Computed values

PBE run on HfTi4V2N7 (R3m) finished: volumetric mass density = 7.002 g/cm³, nearest-neighbor distance averaged over all atoms = 2.114 angstrom, unit cell dimension a = 3.015 angstrom, cell parameter along the c axis = 51.50 angstrom, average distance from the Hf site to its 6 nearest neighbors = 2.217 angstrom
PBE run on HfIn3N4 (No. 221) finished: volume = 13.1 Å³/atom
PET-OMat-S (machine-learned potential) run on HfZr2O6 (C2) finished: volume = 25.4 Å³/atom
revPBE+D3(BJ) run on Cu2InGaO4 (P2/m), -3% uniaxial strain along [100] (remark: doubtful: the gap is so narrow that the bands may be inverted) finished: me* = 0.46 m0